## AgCo4Ti3 (P3m1)
PET-OMat-S (machine-learned potential) results
E_form: 0.1 eV/atom

## Au3CuHf4Ge8 (I-42m)
DFT (r2SCAN) results
E_form: -0.3 eV/atom

## Tl2ScInSe4 (P2/m)
WC results
remark: doubtful: it includes the strain energy of another functional's geometry
E_form: -0.8 eV/atom

## HfSi6C3Ge4 (Cm)
SevenNet-0 (machine-learned potential) results
E_form: 0.0 eV/atom

## Co2Te (Cmcm)
optB86b-vdW results
remark: doubtful: it includes the strain energy of another functional's geometry
E_form: 0.0 eV/atom

## C3H3BrN2O3 (P21/m)
r²SCAN+rVV10 results
remark: doubtful: it includes the strain energy of another functional's geometry
E_form: -0.1 eV/atom

## CuCdAs (I41md)
hybrid DFT (HSE06) results
remark: doubtful: it includes the strain energy of another functional's geometry
E_form: 0.1 eV/atom

## Bi3Cu3Te5Se (Cm)
hybrid DFT (HSE06) results
E_form: -0.2 eV/atom

## PbCuH6 (R-3m)
DFT (PBEsol) results
E_form: 0.4 eV/atom

## ordered Sn0.2Ge0.8S0.4Te0.6 (Cm)
hybrid DFT (HSE06) results
remark: doubtful: it includes the strain energy of another functional's geometry
E_form: -0.1 eV/atom

## CoPt3V4 (P4/mmm)
DFT (PBEsol) results
E_form: -0.3 eV/atom

## MoNbRu4Co2 (Pmm2)
SevenNet-0 (machine-learned potential) results
E_form: 0.0 eV/atom

## Ga3Co4Mg (P4/mmm)
MACE-MPA-0 (machine-learned potential) results
E_form: -0.2 eV/atom

## TaVMg2N4 (P2/m)
DFT (r2SCAN) results
remark: doubtful: it includes the strain energy of another functional's geometry
E_form: -1.3 eV/atom

## PtNO2F6 (Cmmm)
r²SCAN+D3(BJ) results
E_form: -1.0 eV/atom

## CuSc2Hf (P4/mmm)
RPA@PBEsol results
remark: doubtful: it includes the strain energy of another functional's geometry
E_form: -0.1 eV/atom